Calculated properties

r2SCAN gives a (001)-oriented surface of Pd3K2S4 (space group Fddd) (K termination above 2 S) a computed Eg,surf of 1.36 eV.
HSE06 gives a tin antisite on the phosphorus site (Sn_P) in chalcopyrite SnBeP2 a transition level ε(1+/0) measured from the VBM of 0.37 eV, a transition level ε(1+/0) measured down from the CBM of 1.27 eV, a transition level ε(0/1-) measured from the VBM of 0.88 eV and a transition level ε(0/1-) measured down from the CBM of 0.76 eV.
r2SCAN gives a (110)-oriented surface of WCaBa2O6 (space group I4/m) (O termination above 2 Ba, from the bulk band edges) an ionization potential of 4.5 eV.
r2SCAN+rVV10 with HSE06 band edges gives a native selenium interstitial (Se_i) in Zn3TeSe2 (space group Cc) a full width at half maximum of the emission band at 300 K for electron capture at charge +1 of 0.25 eV.
r2SCAN gives a (110)-oriented surface of Cr4TaHf (space group F-43m) (a half layer of Cr termination above HfTaCr2) a mean surface energy γ of 3.36 J/m^2 and an average tensile surface stress (τ11 + τ22)/2 of 3.0 N/m.
HSE06 gives a chemically disordered alloy of GaP0.923N0.077 (space group F-43m) a computed E_gap with SO coupling of 1.90 eV.
r2SCAN+rVV10 predicts that a (101)-oriented surface of Bi2Sc2Ba2S (space group I4/mmm) (Ba termination above ScS) has a workfunction of 2.7 eV.
r2SCAN with HSE06 band edges gives O vacancy in TeSeO4 (space group Cc) (site 4a at 0.5 0.25 0.82, in the growth that favours it most) an energy of formation for net charge +2 with the electron chemical potential at the VBM of -2.14 eV, an energy of formation for net charge +1 with the electron chemical potential at the VBM of -0.58 eV, an energy of formation for net charge 0 with the electron chemical potential at the VBM of 1.13 eV, an energy of formation for net charge -1 with the electron chemical potential at the VBM of 4.00 eV and an energy of formation for net charge -2 with the electron chemical potential at the VBM of 7.59 eV.
PBE0 predicts that the barium–fluorine complex (Ba_Hf–F_O) in monoclinic HfO2 (space group P21/c) (remark: the host may rearrange around Ba_Hf–F_O(+1); the host may rearrange around Ba_Hf(0)) has a pairing energy for Ba_Hf^0 + F_O^1+ → (Ba_Hf–F_O)^1+ (energy cost of separating the pair) of 0.65 eV.
r2SCAN gives a (111)-oriented surface of BiZnTi6 (space group Pm-3) (Zn termination above 3 Ti and, on the other side, 3 Ti termination above Bi) a mean surface energy γ of 1.60 J/m^2 and an average tensile surface stress (τ11 + τ22)/2 of 0.3 N/m.
r2SCAN with HSE06 band edges predicts that a missing vanadium atom (Va_V) in brannerite-type V2ZnO6 (space group C2/m) (growth conditions most conducive to defect formation) (remark: further charges may be stable) has an energy of formation for net charge +1 with the electron chemical potential at the VBM of 4.39 eV, an energy of formation for net charge 0 with the electron chemical potential at the VBM of 5.65 eV, an energy of formation for net charge -1 with the electron chemical potential at the VBM of 7.10 eV, an energy of formation for net charge -2 with the electron chemical potential at the VBM of 9.91 eV, an energy of formation for net charge -3 with the electron chemical potential at the VBM of 12.91 eV and an energy of formation for net charge -4 with the electron chemical potential at the VBM of 14.87 eV.
r2SCAN with HSE06 band edges predicts that N on Sb's site in IrSb2 (space group P21/c) (site 4e at 0.16 0.64 0.32) (remark: further charges may be stable) has a no. of unpaired electrons for defect charge +2 of 0.00, a no. of unpaired electrons for defect charge +1 of 1, a no. of unpaired electrons for defect charge 0 of 0.00 and a no. of unpaired electrons for defect charge -2 of 0.00.
HSE06 predicts that a missing barium atom (v_Ba) in monoclinic MgBa2Si2O7 (remark: further charges may be stable) has a transition level ε(0/2-) measured from the VBM of 1.34 eV and a transition level ε(0/2-) measured down from the CBM of 4.91 eV.
r2SCAN predicts that a (010)-oriented surface of CdCu2GeSe3S (space group Cm) (a half layer of CuSe termination above CdGeSeS) has a workfunction of 5.5 eV.
r2SCAN with HSE06 band edges predicts that a missing aluminum atom (v_Al) in orthorhombic perovskite AlScO3 has a transition level ε(1+/2-) measured from the VBM of 1.16 eV, a transition level ε(1+/2-) measured down from the CBM of 5.41 eV, a transition level ε(2-/3-) measured from the VBM of 1.62 eV and a transition level ε(2-/3-) measured down from the CBM of 4.96 eV.
HSE06 predicts that a (100)-oriented surface of alpha-CoC4N6 (N (out of 3 N) termination above a half layer of C, 2 N (out of 3 N) and Co, from the bulk band edges) has an electron affinity (EA) of 3.8 eV.
r2SCAN+rVV10 with HSE06 band edges predicts that a missing germanium atom (v_Ge) in Ba2GeP2 (space group P21/c) (growth conditions most conducive to defect formation) has an energy of formation for net charge -4 with the electron chemical potential at the VBM of 5.43 eV.
r2SCAN predicts that a chemically disordered alloy of Cu2ZnSi0.75Sn0.25S4 (space group Pmn21) has a cell volume per atom of 18 Å3/atom.
r2SCAN with HSE06 band edges gives a gallium antisite on the silver site (Ga_Ag) in AlGaAg2S4 (space group I-4) (on the 2a site, fractional coordinates 0, 0, 0) (remark: further charges may be stable) a no. of unpaired electrons for defect charge +2 of 0.00, a no. of unpaired electrons for defect charge +1 of 1 and a no. of unpaired electrons for defect charge 0 of 0.00.
r2SCAN predicts that a (010)-oriented surface of Ga3LaSr (space group Cmcm) (Sr termination above Ga) has a workfunction of 2.3 eV.
DD-RSH-CAM predicts that a tin antisite on the calcium site (Sn_Ca) in SnCa2O4 (space group Pbam) (remark: further charges may be stable) has a transition level ε(2+/0) measured from the VBM of 4.22 eV and a transition level ε(2+/0) measured down from the CBM of 1.73 eV.
HSE06 gives the (001) surface of Ba4In2Te2S5 (space group P4/mbm) (ending in half a plane of Te over In, from the bulk band edges) an electron affinity (EA) of 3.6 eV.
PBE0 gives the vacancy–hydrogen complex (v_Ge–H_i) in tetragonal GeO2 (remark: v_Ge–H_i can rearrange into a lower defect) a transition level ε(2-/3-) measured from the VBM of 2.11 eV.
r2SCAN+U predicts that a neutral O vacancy in LaNiO3 (space group R-3c) (O-rich) has a formation energy E_f of 1.8 eV.
r2SCAN gives Ga as a dilute alloying solute in RhY2Si2 (space group C2/m) (remark: it replaces Si) an enthalpy of solution at saturation of 0.14 eV and a volume change of 3.3 Å³ per solute atom.
r2SCAN with HSE06 band edges gives interstitial H in KTaP2O6(P2O7) (space group P212121) a no. of unpaired electrons for defect charge +1 of 0.00, a no. of unpaired electrons for defect charge 0 of 1 and a no. of unpaired electrons for defect charge -1 of 0.00.
r2SCAN gives a (100)-oriented surface of Fe2As (space group P4/nmm) (Fe2As termination above Fe2As) a workfunction of 4.5 eV.
r2SCAN+rVV10 with HSE06 band edges gives an aluminum dopant on an antimony site (Al_Sb) in rhombohedral SbI3 (remark: further charges may be stable) a transition level ε(0/1-) measured from the VBM of 2.33 eV, a transition level ε(0/1-) measured down from the CBM of 0.28 eV, a transition level ε(1-/2-) measured from the VBM of 2.48 eV and a transition level ε(1-/2-) measured down from the CBM of 0.13 eV.
r2SCAN gives the aluminum–silicon complex (Al_Hf–Si_Hf) in ordered Hf0.5Zr0.5O2 (space group Pc) (ordered alloy) (remark: the host may rearrange around Al_Hf–Si_Hf(+1); the host may rearrange around Al_Hf–Si_Hf(+2)) a transition level ε(2+/1+) measured from the VBM of 0.05 eV.
r2SCAN+U predicts that a (110)-oriented surface of Mn3Cu2O8 (space group C2/m) (O termination above O and Cu) has a direction-averaged surface stress (tensile positive) of 1.1 N/m.
r2SCAN+rVV10 gives In2Sn2S5 (space group C2/m) a computed monolayer band gap of 0.90 eV, a computed minimum direct band gap of the monolayer of 0.99 eV and a computed energy gap of an isolated layer including spin–orbit effects of 0.90 eV.
PBE0 predicts that Y on Zr's site next to a vacancy of O in ZrSiO4 (space group I41/amd) has a pairing energy for Y_Zr^1- + v_O^2+ → (Y_Zr–v_O)^1+ (energy cost of separating the pair) of 0.86 eV and a pairing energy for Y_Zr^1- + v_O^0 → (Y_Zr–v_O)^1- (energy cost of separating the pair) of 0.26 eV.